At the HSE06 (relaxed in HSE06) + transition-state theory with r2SCAN prefactors level, an O vacancy in amorphous In-Ga oxide (In:Ga = 2:1) (180-atom sample no. 8) (remark: a learned potential made the glass; not checked against measurements) shows a log10 of the diffusivity's Arrhenius prefactor in cm²/s (charge +2, 100 to 400 °C) of -1.2.
At the HSE06 (relaxed in HSE06) level, molecular N$_{2}$ at an interstitial site in a-In-Zn-O (In:Zn atomic ratio 1:3) (at a site beside a void where it rests at charge 0 as an N2 molecule, with N bonded to no metal, and N bonded to Zn at 2.27 Å, Fermi level at the conduction band minimum, against N2 gas) (remark: a learned potential made the glass; not checked against measurements; without dispersion; one site in one model) shows a formation energy (charge 0) of 1.48 eV.
According to r2SCAN+rVV10, the band of the symmetric C-H stretch of CH2 bonded to C and N (2 modes per cell) at the reacting site before the step O-H* + O-SiH2(NEt2)* → (O)2SiH2* + HNEt2 (earlier: SiH2(NEt2)2 binds at O-H and loses NEt2 as HNEt2) on amorphous InGaZnO$_{4}$ surface with 6.9 OH groups per nm² (1.2 nm² cell) (remark: such values missed their lab check in r2SCAN+rVV10; one small patch, and a learned potential made the glass) has a harmonic wavenumber (intensity-weighted mean) of 2987 cm-1, an anharmonic wavenumber (Morse estimate) of 2857 cm-1 and a harmonic wavenumber with D in place of H of 2177 cm-1.
At the CCSD(T)//ωB97X-D3(BJ) level, the gas-phase protolysis ZrHF3 + H2 → ZrH2F2 + HF (remark: the same calculation in ωB97M-V missed its lab check on transition metals' reaction enthalpies) shows a reaction enthalpy at 298 K of 221.4 kJ/mol.
At the LAK on r2SCAN geometries level, an O atom (bonded to 3 In at 2.09 to 2.11 Å) in amorphous In-Ga-Zn oxide (In:Ga:Zn = 10:1:1) (defect-free, quenched sample 5) (remark: such values missed their lab check; a learned potential made the glass) shows a quadrupole coupling C_Q of ¹⁷O of 4.73 MHz.
At the rev-vdW-DF2//r2SCAN+rVV10 level, the reaction Zr* + 4 F* + 3 CH3OH(g) → Zr vacancy + ZrF(OCH3)3(g) + 3 HF(g) at a top Zr atom (originally bonded to 6 F) on β-ZrF4(-111) (1.80 nm² cell) (remark: r2SCAN+rVV10 missed its lab check on which materials etch) shows an overall reaction energy per atom removed of 3.29 eV.
According to PBE0-D3(BJ)//ωB97X-D3(BJ), the gas-phase protolysis Rh(C2H4)2(acac) + HBr → Rh(C2H4)2Br + Hacac (Hacac: acetylacetone (enol), acac: acetylacetonate) (remark: the same calculation in ωB97M-V missed its lab check on activation energies; the saddle lies below the separated products) has an activation enthalpy at 298 K (from separated reactants, singlet path) of 6.4 kJ/mol.
At the B3LYP-D4/C-PCM level, the NH$_{3}$-assisted H$_{2}$O$_{2}$ oxidation of the Si-Si bond of the Si model cluster SiH$_{2}$F-SiH$_{3}$ in aqueous solution (3 further explicit waters, etchant at 1 mol/L, its parts already together, multistep oxidation) (remark: this method missed its lab check) shows a Gibbs energy rise at 25 °C (between the two points that set ωB97M-V's barrier) of 24.2 kJ/mol.
At the HSE06 on r2SCAN geometries level, a Ga atom (bonded to 4 O; 3.80 Å from the defect) at an O vacancy holding one H (charge +1; as H on metal; the missing O was bonded to 2 Ga and 1 Zn; nearest metals Ga at 1.8 Å, Zn at 2.0 Å, Ga at 2.8 Å, Zn at 3.3 Å and Ga at 3.5 Å) in amorphous In-Ga-Zn-O (In:Ga:Zn = 1:3:2) (remark: such values missed their lab check; a learned potential made the glass; includes a lasting rearrangement of the glass) shows a quadrupole coupling C_Q of ⁷¹Ga of -12.1 MHz.
According to HSE06 ΔSCF on r2SCAN+rVV10 geometries, a surface O atom (bonded to O and 3 La; 1.4 Å below the adsorbate-free surface's top heavy atom) beside reacted F2 (split into 2 × F (on La)) on bare hexagonal La2O3(0001) (coverage 0.83 per nm²) (remark: its lab check passed, but had no case like this; other products may be lower; a little less sure, as it converged slowly) has a core-level O 1s binding energy (from the vacuum level of the adsorbate-free surface, calibrated to one measured line) of 536.27 eV.
At the r2SCAN meta-GGA level, Al on Hf's site next to Ga on Hf's site in HfZrO4 (Pc) (polar orthorhombic phase, Hf and Zr in alternate (001) planes, charge -2, atom: Al with 6 O at 1.86 to 2.16 Å, part of the defect) shows a Bader charge of Al (ground state) of 2.53 e.
At the harmonic transition-state theory on r2SCAN+rVV10//rev-vdW-DF2 level, the reaction Cu(P(CH3)3)(Cp)* → Cu(Cp)* + P(CH3)3* on Al-terminated θ-CuAl2(001) precovered with 2.7 CH3CH(CH2)CH3 per nm² (1.83 nm² cell) (remark: the same calculation in rev-vdW-DF2 missed its lab check on clean surfaces' barriers; the surface itself rearranges; a bond is so stretched that an adsorbate may be little more than its pieces; the layer rearranges into a higher form than its reference, and a lower one may exist; the search may have missed a lower arrangement of the layer; may be too fast, as any rise to the separated fragments isn't counted) shows a log10 of the forward rate constant in s⁻¹ (200 °C) of 8.1, a log10 of the forward rate constant in s⁻¹ (300 °C) of 8.9 and a log10 of the forward rate constant in s⁻¹ (400 °C) of 9.5.
At the r2SCAN on r2SCAN+rVV10 geometries level, a free-standing (10-10) film of 6 cation layers cut from wurtzite (P63mc) AlN (3×2 cell, bare, doped with 1 La for Al per 92 Å² cell, dopants in the middle layers) (remark: not checked against measurements) shows a solution energy (taking up rock-salt LaN and giving off wurtzite AlN) of 3.065 eV per La and a magnitude of the change on doping in the vacuum-level step of 0.11 eV.
At the RPBE on r2SCAN geometries level, an extra Pt atom in amorphous Pd80Si20 (relaxed from the largest voids, mean over sites) (remark: the same calculation in r2SCAN missed its lab check; a learned potential made the glass; some hops end in hardly any well; single hops understate the barrier to diffusion) shows a barrier of the easiest single hop of 0.80 eV.
At the r2SCAN ΔSCF on HSE06 geometries level, an added F atom (bonded to 1 Si at 1.67 Å; 1.5 Å into the amorphous SiO2 from the interface) at an O vacancy with added 2 F (charge -2; 0.2 Å into the amorphous SiO2 from the interface) in a stack of m-HfO$_{2}$(001) on a-SiO$_{2}$ (remark: atoms' shifts narrowly missed their lab check; one small model of the interface; atoms move off their sites) shows a core-level F 1s binding energy (from the valence band maximum of monoclinic HfO2, calibrated to one measured line) of 681.03 eV.
At the HSE06 on r2SCAN geometries level, an In atom (with a share of the trapped electrons; neighbours O at 2.08, 2.14, 2.19, 2.29 and 2.43 Å; nearest metal Ga at 2.85 Å; 2.31 Å from the defect) at an O vacancy (charge 0; the missing O was bonded to 3 In and 1 Ga; nearest metals In at 1.5 Å, Ga at 1.8 Å, In at 2.3 Å, In at 2.4 Å and Zn at 3.0 Å) in amorphous In-Ga-Zn oxide (In:Ga:Zn = 3:1:2) (remark: such values missed their lab check, which had only other elements; a learned potential made the glass; it may ionize in a larger cell) shows a quadrupole coupling C_Q of ¹¹⁵In of 258 MHz and a field-gradient asymmetry η of 0.43.
At the DD-r2SCAN level, Cu$_{\mathrm{Zn}}$ in ZnTe (in its lowest form at each charge) (remark: not checked against measurements) shows a relaxation volume (charge 0) of -6.7 Å³, a slope of the formation energy with tensile biaxial strain in the (001) plane (charge 0, minimum over orientations) of -25 meV/%, a slope of the formation energy with tensile biaxial strain in the (001) plane (charge 0, maximum over orientations) of 42 meV/%, a slope of the formation energy with tensile strain under uniaxial stress along [110] (charge 0, minimum over orientations) of -13 meV/% and a slope of the formation energy with tensile strain under uniaxial stress along [110] (charge 0, maximum over orientations) of 21 meV/%.
According to DD-r2SCAN, Au$_{\mathrm{Zn}}$ in cubic ZnS (net spin 2 μB at charge +1 and 1 μB at charge 0) (remark: such values missed their lab check) has a vertical emission energy if radiative (electron capture at charge +1) of 3.22 eV, a vertical photoionization energy (electron release from charge 0) of 3.75 eV, a vertical emission energy if radiative (hole capture at charge 0) of 0.19 eV and a vertical photoionization energy (hole release from charge +1) of 0.71 eV.
According to r2SCAN meta-GGA, a Zn atom (bonded to 4 O; 3.52 Å from the defect) at an O vacancy (charge 0; the missing O was bonded to 4 Zn; nearest metals Zn at 1.3 Å, Zn at 1.7 Å, Zn at 1.8 Å, Zn at 2.9 Å and Zn at 3.5 Å) in amorphous Ga-Zn oxide (Ga:Zn = 1:5) (remark: not checked against measurements; a learned potential made the glass; with the core hole its sign may differ) has an initial-state Zn 1s binding-energy shift (relative to its element's mean in the defect-free film) of -0.22 eV and an initial-state Zn 1s binding-energy shift (relative to the same atom without the defect) of -0.01 eV.
At the ωB97M-V/SMD//B3LYP-D4 level, the first intermediate in the aqueous cleavage of the Mo-O bond of MoO2(OH)-OMoO2OH (a cluster model of MoO3) by H3PO4 (4 further explicit waters, etchant at 1 mol/L, a path on which the metal first binds the new group; at this point: with the bond whole and a new group other than water on the metal) shows a Mo-O Wiberg bond order (bond to the leaving group) of 0.65, an intrinsic atomic orbital charge on the central Mo of 1.88 e and an intrinsic atomic orbital charge on the leaving O of -0.79 e.
At the finite-field PBEsol level, those unreacted Ge-H bonds that were held in place (3 per cell) around the step Si-H* + HfCl4 → Si-HfCl3* + HCl on Si0.5Ge0.5(100)-(2×1), with one H on each dimer atom (1.2 nm² cell) (remark: not checked against measurements; one random arrangement of the alloy; each bond is taken as a local mode) shows a summed infrared intensity of their stretches (before the step, field normal to the surface) of 76 km/mol.
According to r2SCAN meta-GGA, interstitial manganese (Mn$_{\mathrm{i}}$) diffusion in C-type Y$_{2}$O$_{3}$ (path: the lowest for long-range travel, charge +2) (remark: not checked against measurements) has a migration barrier of 0.67 eV.
At the r2SCAN meta-GGA level, Na on Ga's site in wurtzite GaN (P63mc) (charge -2, C3v symmetry, local vibrational mode: the 7th highest of 7, mainly a stretch of N-Na, in a phonon gap) (remark: its lab check passed, but had no case like this) shows an isotope shift of the harmonic wavenumber (¹⁵N in place of ¹⁴N at an N 2.20 Å from the defect's Na) of -11.1 cm-1.
According to r2SCAN+rVV10//rev-vdW-DF2, the reaction Hf(MeCp)(CH3)* → Hf(MeCp)* + CH3* on Hf/N-terminated HfN(100) (remark: this method puts whole depositions too far uphill) has a reaction energy (each species adsorbed separately) of 0.68 eV.
At the r2SCAN-D4//ωB97X-D3(BJ) level, the gas-phase dissociation ZrPh(OMe)3 → Zr(OMe)3 + Ph (remark: not checked against measurements) shows a bond dissociation energy at 0 K of 3.24 eV.
According to ωB97M-V//ωB97X-D3(BJ), gaseous NiHBrCl2 (remark: spin-contaminated; a species has a lower, rearranged form) has an energy of the triplet relative to the singlet of 1.0 kJ/mol.
At the r2SCAN+rVV10 level, a single In atom adsorbed on monolayer 1T-HfS$_{2}$ (remark: this method missed its lab check on barriers; may depend on the cell and k-mesh) shows a hopping diffusion barrier in the easiest direction of 0.107 eV.
According to r2SCAN ΔSCF on r2SCAN+rVV10 geometries, a surface O atom (bonded to H and Si, and to Ga of the adsorbate; accepting an H bond from N, donating an H bond to N; 0.1 Å below the adsorbate-free surface's top heavy atom) beside intact adsorbed GaMe3 on β-Si$_{3}$N$_{4}$(0001) (6.0 OH/nm², 6.0 NH/nm²) (coverage 0.67 per nm²) (remark: its lab check passed, but had no case like this; the surface is metastable, as it has a lower form) has a core-level O 1s binding energy (from the vacuum level of the adsorbate-free surface, calibrated to one measured line) of 538.10 eV.
According to LAK on r2SCAN geometries, an In atom (bonded to 5 O at 2.05 to 2.23 Å) in amorphous In-Zn oxide (In:Zn = 1:2) (defect-free, quenched sample 4) (remark: such values missed their lab check, which had only other elements; a learned potential made the glass; the sign means little, as η is near 1) has a quadrupole coupling C_Q of ¹¹⁵In of -233 MHz.
According to HSE06 ΔSCF on r2SCAN+rVV10 geometries, a surface Hf atom (bonded to 6 O, and to O of the adsorbate; 1.9 Å below the adsorbate-free surface's top heavy atom) beside the adsorbed product of the step O-H* + AlMe2(OiPr) → O-AlMe(OiPr)* + CH4 on (-111) face of monoclinic-phase HfO$_{2}$ hydroxylated to 2.3 terminal and 2.3 bridging OH nm⁻² with 2.3 coadsorbed H$_{2}$O nm⁻² (coverage 0.76 per nm²) (remark: its lab check passed, but had no case like this; its calibration, in a metal, may not carry over; the product may have lower forms; less sure for a transition metal in a compound) has a core-level Hf 4f7/2 binding energy (from the vacuum level of the adsorbate-free surface, calibrated to one measured line) of 21.13 eV.
At the optB88-vdW//rev-vdW-DF2 level, the reaction Co(acac)3* → Co(CH3C(O)CHC(CH2)O)(acac)2* + H* on Co/Si-terminated CoSi(100) precovered with 3.8 I per nm² (1.56 nm² cell, acac: acetylacetonate) (remark: the same calculation in rev-vdW-DF2 missed its lab check on clean surfaces' barriers; the search may have missed a lower arrangement of the layer; any barrier to entering the layer is left out) shows an energy of the transition state relative to the gas-phase reactant of -0.31 eV.
At the r2SCAN-D4/SMD//B3LYP-D4 level, the attack of F⁻(aq) that cleaves the Sn–O linkage in SnF$_{3}$–OSi(OH)$_{3}$ (a molecular model of tin silicate) (3 further explicit waters, etchant at 1 mol/L, a path on which the metal first binds the new group) (remark: this method missed its lab check; rough, as its top isn't a saddle; the metal has fewer neighbors than in many solids, so may react far more easily than its film; the metal may hold too few waters; ωB97M-V's barriers on metals are below measured ones; forms with a further bridge, which can be much lower, were left out) shows a Gibbs energy barrier at 25 °C (largest rise from the reactants or any minimum reached first) of 69.0 kJ/mol and a log10 of the Eyring rate per bond in s⁻¹ (25 °C, 1 mol/L of etchant) of 0.7.